Calculated properties

Cl/Si(100) at a coverage of 6.8 nm⁻² (substrate initially bare with p(2×2) buckled dimers), recoil ejection of Cl from the surface, one trajectory with 5.109 eV imparted along the outward normal to the topmost atom, Cl, held to the surface by 1 Cl-Si bond, 1.18 nm² surface cell at 0 K by r²SCAN molecular dynamics -> maximum attractive force on the departing Cl atom 2.74 eV/Å, upward shift of the chlorine atom where the force is largest 0.60 Å, exit angle relative to the surface normal as the chlorine breaks free 21 degrees, in-plane kinetic energy of Cl on leaving the surface 0.07 eV, substrate kinetic energy as the chlorine atom escapes from the surface 0.35 eV, maximum substrate atom displacement at the moment of Cl escape 0.27 Å